Computed values

Formula & Symmetry & Case & Method & Result \\
\hline
tetragonal TaAu & P4/mmm & partner: MgO(001) & PBEsol & work of adhesion to the (001) surface of MgO using the PBEsol functional 2.86 J m-2 \\
tetragonal Ti$_3$Ge$_2$ & P4/mbm & partner: MgO(001), face: (1 0 0) & PBEsol & work of adhesion to the (001) surface of MgO using the PBEsol functional 1.19 J m-2; PBEsol wetting ratio with MgO(001) 0.28 \\